| Formula | Symmetry | System | Method | Remark | Electron effective mass [m_e] |
|---|---|---|---|---|---|
| ordered Sn₀.₂Si₀.₈C | P3m1, #156 | - | optB88-vdW | - | 0.42 |
| ordered Ga₀.₇₅Al₀.₂₅As₀.₇₅Sb₀.₂₅ | Cm, #8 | +1.6% uniaxial strain parallel to [001] | DFT (r2SCAN) | - | 0.07 |
| ordered GaTe₀.₂₅Se₀.₅S₀.₂₅ | P3m1, #156 | - | PBE+D3(BJ) | - | 0.12 |
| ordered Cd₀.₅Zn₀.₅S | P3m1, #156 | -1.2% isotropic strain within the (101̄0) plane | mBJ | - | 0.30 |
| AlCl₃ | C2/m, #12 | +2.4% biaxial strain parallel to (001), zero out-of-plane strain | PBE+D3(BJ) | - | 0.54 |
| Ruddlesden-Popper SnSr₂O₄ | I4/mmm, #139 | +2% isotropic strain within the (100) plane | DFT-PBEsol | - | 0.34 |
| PbCP₂H₅I₃ | Amm2, #38 | - | LAK | - | 0.33 |
| ordered AlP₀.₈As₀.₂ | Imm2, #44 | -3% uniaxial strain parallel to [100] | DFT-PBEsol | - | 0.32 |
| ordered Ge₀.₅Si₀.₅O₂ | F4̄3m, #216 | - | PW91 | - | 0.57 |
| WO₂Cl₂ | Pmc2₁, #26 | under uniaxial strain of -3% in the [100] direction, other dimensions fixed | DFT (LDA) | doubtful | 0.64 |
| ZnPbTe₂ | P6̄m2, #187 | - | PBE+D3(BJ) | - | 0.10 |
| SnZr₂HfO₈ | Pmm2, #25 | - | DFT-PBEsol | - | 0.45 |
| Sr3Zr2SnO9 | P4/mmm | at 4 GPa | DFT (r2SCAN) | - | 0.44 |
| Cu₂AuI₃ | P3m1, #156 | - | PBE+D4 | - | 0.10 |
| ScBa2NbO6 | Amm2 | on the lattice of ScPb2NbO6 | DFT-PBE | doubtful | 1.72 |
| TiLi₄CO₆ | C2, #5 | -1% isotropic strain within the (001) plane | DFT-PBEsol | doubtful | 5.95 |